DFT results

Calculations on a single Sb adatom at an A step (with a square microfacet) of Cu(111) with r²SCAN+rVV10 yield a distance to the nearest Cu atom (at the step's foot) of 2.60 Å, a Bader charge (at the step's foot) of 0.01 e and a magnitude of its Hirshfeld spin moment (at the step's foot) of 0.00 μB.